Simulation summary

spinel silicon nitride / SevenNet-0 (machine-learned potential) / ΔE relative to P31c: 172.3 meV atom⁻¹
β-germanium(IV) nitride (space group P63/m, No. 176), started as P63/m / WC (remark: doubtful: it includes the strain energy of another functional's geometry) / ΔE relative to P31c: 1.55 meV atom⁻¹